Compound	Space group	System	Functional	Calculated direct band gap [eV]
SrZnBiH	P3m1	(11$\bar{2}$0) surface plane, 11.2 Å thick layer	hybrid DFT (HSE06)	1.725